First-principles data

Ba1 Cu1 Fe1 Lu1 O5 (space group P4mm, No. 99) was studied in hybrid DFT (HSE06) (remark: not the ground state), where its net moment equals 0.56 μB per atom.

Within PBEsol+SOC, UNi2Al3 (space group P6/mmm) (remark: not the ground state; doubtful) is found to have a density of states within about 0.2 eV of the Fermi level of 1.189 states/eV per atom, a largest spin moment on one atom of 1.002 μB and a largest orbital moment on one atom, in size of 1.384 μB.

Hf2Ir2Co2GaAl (space group P-4m2) was studied in PBEsol+DMFT, where its largest lasting moment of a d shell in the paramagnet equals 0.690 μB, its largest instantaneous moment of a d shell equals 1.509 μB and its mass enhancement of the quasiparticles equals 2.208.

Within OFR2, Co3 Fe1 Zn4 (space group P4/mmm, No. 123) (on the lattice of FeCo3Al4) is found to have a density of states within about 0.2 eV of the Fermi level of 1.000 states/eV per atom, a spin polarisation near the Fermi level of -69.30 % and a largest spin moment on one atom of 2.391 μB.